Calculated properties

formula; space group; system; functional; offset of the empty surface band minimum below the bulk CBM [eV]; direction-averaged surface stress (tensile positive) [N/m]
LiBa2Fe2N3(110) slab; #15; top layer N, then Fe; r²SCAN; 0.60; 0.0